DFT results

compound; space group; case; method; result; measured
ZnBeSe2; P-4m2; -; r²SCAN+rVV10; formation energy -0.86 eV/atom; -
TiV2C3; P-3m1, trigonal; spin-orbit: if heavy; linear response in r²SCAN; electron-phonon coupling λ in r2SCAN, with any correction for spin-orbit coupling 0.81; -
As2S3 (arsenic trisulfide); C2, monoclinic; -; r²SCAN+rVV10; "density 3.42 g/cm³; energy above competing phases 9 meV/atom; cohesive energy 3.22 eV/atom"; As2S3 (phase not stated): density 3.46 g/cm³, cohesive energy 3.32 eV per atom (heats of formation)
SrGaSn; P3m1, trigonal; -; GGA-PBEsol; "logarithmic mean energy of the phonons that couple 7.1 meV; London penetration depth without defects 74 nm; coherence length without defects 97 nm; spread of the superconducting gap over the Fermi surface 44 %; product of λ and the phonons' mean square energy 77 meV²"; -
CaTm5MgS8; Immm, orthorhombic; wavelength: 555, thickness: 200; PBEsol, from the optical spectrum; plasma energy of the free electrons 4.32 eV; -
Ba2SrOs3Ir3B6; F222, orthorhombic; (103)-oriented surface; r²SCAN; work function 3.45 eV; -
Cs2BaW2O8; R-3m, rhombohedral; (01-18)-oriented surface; r²SCAN; surface energy 0.27 J/m2; -
Li2PtIn; F-43m; -; r²SCAN, from the optical spectrum; plasma energy of the free electrons 7.21 eV; -